First-principles data

Compound	Space group	Case	Functional	Remark	Result
BaNiGa2	#166	(11-20) slab, 8.3 Å thick layer	PBEsol	doubtful	density of electronic states g(E) within roughly 0.2 eV on either side of the Fermi level 0.952 states/eV per atom
Ag2SnBiTe4	#10	-	r2SCAN	-	density of electronic states g(E) within roughly 0.4 eV on either side of the Fermi level 0.274 states/eV per atom
AgSn2TeSe3	#166	neutral tin-on-tellurium antisite, calculated in a cell of 28 atoms	HSE12s	-	density of electronic states g(E) within roughly 0.4 eV on either side of the Fermi level 0.238 states/eV per atom
Sc4Ga2AlBN8	P1	-	r2SCAN	-	atomic volume 11.0 Å³ per atom
Ag4Mn3Te8	R-3m	Cr substituting for Mn, 1 in 6	r2SCAN+rVV10	doubtful: it includes the strain energy of another functional's geometry	substitutional energy -0.02 eV
Hf4MoPd3	P4/mmm	(110) surface, 4.6 Å film	PBEsol	-	E_vac − EF 4.02 eV
Mg7CdGe4O16	#35	small pair separation	PBEsol	-	E(pair) − E(isolated defects) -0.068 eV
La3Pt2NiSn3	-	(10-10) slab, around 13 Å in thickness, indices relative to the ordered structure's axes	rVV10	-	E_vac − EF 3.17 eV